Computed values

Crystal & Symmetry & System & Method & Remark & Result \\
\hline
Mg4Te3S & Amm2 & - & SOGGA & - & directionally averaged hole effective mass (harmonic mean) 0.484 mₑ; highest Γ-point phonon frequency of the simulation cell 321.7 cm^-1 \\
monoclinic TlSrO$_{2}$Br & P2$_{1}$/m & - & DFT (PBEsol) & doubtful & directionally averaged hole effective mass (harmonic mean) 3.735 mₑ \\
monoclinic Mo$_{2}$S$_{3}$Te & C2/m & sheet, 3L & rVV10 & - & directionally averaged hole effective mass (harmonic mean) 0.773 mₑ \\
orthorhombic mercury zinc selenide HgZnSe$_{2}$ & Pna2$_{1}$ & - & BLYP+D3 & doubtful: the gap is so narrow that the bands may be inverted & directionally averaged hole effective mass (harmonic mean) 0.073 mₑ \\
Ca2MgTe3 & Immm & - & DFT (PBEsol) & - & directionally averaged hole effective mass (harmonic mean) 0.327 mₑ; median optical transition energy E$_{med}$ 4.505 eV \\
tetragonal Bi$_{2}$O$_{2}$BrI & P4mm & - & PBEsol+D3(BJ) & - & directionally averaged hole effective mass (harmonic mean) 0.664 mₑ \\
SrCa2N2 & P-3m1 & - & DFT (PBEsol) & - & directionally averaged hole effective mass (harmonic mean) 1.427 mₑ; G$_{VRH}$ 30.37 GPa; polycrystalline Young's modulus (Hill) 79.49 GPa; elastic stiffness c11 127.0 GPa; elastic stiffness c12 53.71 GPa \\
Mg2Al2Se3Te2 & P-3m1 & sheet, 1 layer & rVV10 & - & directionally averaged hole effective mass (harmonic mean) 1.449 mₑ \\